Within rev-vdW-DF2, the reaction Al(N(CH3)2)3* → Al(N(CH3)2)2* + N(CH3)2* on Al-terminated θ-CuAl2(001) precovered with 2.2 acac per nm² (1.83 nm² cell, acac: acetylacetonate) (remark: the layer has a lower arrangement that the search missed; the surface itself rearranges; the layer rearranges into a higher form than its reference, and a lower one may exist) is found to have a dTS(Al-N), breaking bond of 3.49 Å, a ν‡ (magnitude of the imaginary frequency, fixed slab) of 68 cm-1, a Bader charge on the adsorbate in the transition state (net) of -1.47 e and a ΔE_ZPE‡ for the forward reaction of -0.03 eV. Within rev-vdW-DF2, Al(N(CH3)2)Cl* → AlCl* + N(CH3)2* on the Al-terminated Ni2Al3(10-11) surface is found to have a dTS(Al-N), breaking bond of 2.97 Å, a ν‡ (magnitude of the imaginary frequency, fixed slab) of 153 cm-1 and a ΔE_ZPE‡ for the forward reaction of -0.05 eV.